First-principles data

IrAl (Pm3̄m, no. 221), Clᵢ center, at 1 bar Cl₂, assuming no compound formation
functional: PBEsol on rescaled r²SCAN geometries
remark: not checked against measurements; the real crystal is probably full of vacancies, unlike this ideal one; the small cell strains the interstitial, raising its energy
log10 of the solubility in Cl atoms per host atom (100 °C): -110.2
log10 of the solubility in Cl atoms per host atom (400 °C): -63.0
log10 of the solubility in Cl atoms per host atom (800 °C): -41.1

ordered In₀.₇₅Al₀.₂₅As (P4̄3m, no. 215), Ge_In center, ordered structure, atoms exchanged with the bulk elements
functional: rev-vdW-DF2 with HSE06 band edges
remark: not checked against measurements
formation energy with Fermi level in mid gap: 0.38 eV
most stable charge with Fermi level in mid gap: 1 e

unimolecular decomposition of BrCN(g) to CN(g) and Br(g), parent molecule: cyanogen bromide
functional: B2GP-PLYP-D3(BJ)//ωB97X-D3(BJ)
remark: not checked against measurements
bond dissociation energy at 0 K: 3.89 eV

an antiparallel bilayer of CdI2-type ZnCl2 on H-MoTe2 in AbA AcB stacking, sites lettered from the bottom, anions in capitals, strained to a common lattice
functional: rev-vdW-DF2
remark: not checked against measurements; sensitive to the choice of valence shells
energy relative to AbA BaC stacking: 53.36 meV per unit cell
interlayer spacing between the facing atomic planes: 3.893 Å

Na adatom on free-standing single-layer 1H-MoS₂ with a 21.8° tilt boundary of 5- and 7-fold rings containing Mo-Mo bonds
functional: rev-vdW-DF2 on r²SCAN+rVV10 geometries
remark: the same calculation in r2SCAN+rVV10 missed its lab check
binding energy (at its deepest site, against the free atom, positive if bound): 2.57 eV
energy relative to the free atom (at the transition state for passing through): 2.14 eV
energy relative to an adatom on the pristine sheet (at its deepest site): -1.39 eV
energy relative to an adatom on the pristine sheet (at the transition state for passing through): 3.32 eV

gas-phase dissociation Fe(CO)3(SMe2)⁺ → Fe(CO)3⁺ + Me2S
functional: ωB97M-V//ωB97X-D3(BJ)
remark: not checked against measurements; far from the other functionals; a ground state's spin is unsure
dissociation energy at 0 K: 1.53 eV

AlMeCl2 adsorbed on bare Ru(0001), coverage 0.99 per nm², reacted: split into AlCH3Cl (on Ru) and Cl (on Ru), 1 Al-Cl bond opened
functional: r²SCAN+rVV10
remark: this method missed its lab check; counts from the monomer, though the vapour can be largely dimers; other products may be lower
reactive adsorption energy from the gas (negative if exothermic): -2.84 eV

RhSi (Pnma, no. 62), paired Rh and Si vacancies
functional: PBEsol + transition-state theory with r²SCAN vibrations
remark: the same calculation in r2SCAN missed its lab check on diffusion in compounds; a lower path may exist
log10 of the defect's own diffusion coefficient in cm²/s at 300 °C (along a): -13.8

nitrogen substituting for oxygen in amorphous indium gallium zinc oxide (In:Ga:Zn = 1:3:2), parent site O, CN = 4: Ga 1.89 Å, Zn 1.99 Å, Zn 1.99 Å, Zn 2.00 Å, Fermi level: CBM, references: ½N₂, ½O₂
functional: DD-PBE0
remark: a learned potential made the glass; not checked against measurements, and a related check on crystals missed; one site in one model
formation energy (charge +1): 6.27 eV
formation energy (charge -1): 3.43 eV

wurtzite AlN co-doped with Zn (12.5% of cation sites) and Mo (4.17% of cation sites), relaxed lattice parameters and positions (zero stress), one Al₄₀Zn₆Mo₂N₄₈ SQS, no configurational averaging
functional: r²SCAN+rVV10
remark: the gap is narrow, which makes responses unsure
mean Born effective charge of N (perpendicular to c): -2.54 e
mean Born effective charge of N (along c): -2.74 e

sinoite (Si₂N₂O), (V_N + V_Si) complex, charge 0, spin 1/2, about C1 symmetry, nucleus: Si with 1 O at 1.62 Å and 3 N at 1.72 to 1.74 Å, 4.26 Å from the atom with the most spin
functional: r²SCAN on HSE06 geometries
remark: the isotropic part lacks core polarization
isotropic ²⁹Si hyperfine coupling a: 2.26 MHz
axial ²⁹Si hyperfine coupling b (A∥ = a + 2b): -0.16 MHz

initially bare Si0.5Ge0.5(100), with buckled dimers (p(2×2)), after adsorbing 13.1 Br per nm², reaction HBr(g) → Br(surface) + 1/2 H2(g), 1.23 nm² cell
functional: r²SCAN+rVV10
remark: this method missed its lab check on metals; a rebuilt layer, which a real surface needn't reach; one random arrangement of the alloy
mean reaction energy (from zero up to this coverage): -1.11 eV

InGaZnO₄ quenched into the amorphous state at 3 K ps⁻¹, O atom (bonded to 3 In and 1 Ga; 3.05 Å from the defect) at an O vacancy (charge 0; the missing O was bonded to 1 In, 1 Ga and 2 Zn; nearest metals Zn at 1.7 Å, Ga at 1.8 Å, Zn at 2.3 Å, In at 2.4 Å and Zn at 2.9 Å)
functional: LAK on r²SCAN geometries
remark: such values missed their lab check; a learned potential made the glass
quadrupole coupling C_Q of ¹⁷O: -1.78 MHz

SiH2(NEt2)2 adsorbed on bare AlN(10-10), molecularly adsorbed at 0.59 per nm²
functional: r²SCAN+rVV10
remark: partly dissociated, with a bond stretched by over 18%
shortest bond from adsorbate N to surface Al: 1.91 Å
shortest bond from adsorbate Si to surface N: 1.75 Å
largest change in Si-N bond length on adsorption: 0.436 Å
largest change in C-N bond length on adsorption: 0.051 Å
largest change in C-H bond length on adsorption: 0.015 Å

an extra Al atom in amorphous SrTiO3, charge +3, mean over cells
functional: PBEsol on r²SCAN geometries
remark: not checked against measurements; a learned potential made the glass; a lower path may be missing
barrier to migrate 10 Å from its lowest site: 2.60 eV

elementary step SiH₃SiH₂SiH₂* → SiH₂SiH₂* + SiH₃* on Si-terminated PtSi(011) (b < a < c setting)
functional: r²SCAN+rVV10//rev-vdW-DF2
remark: not checked against measurements
reaction energy (each species adsorbed separately): -1.61 eV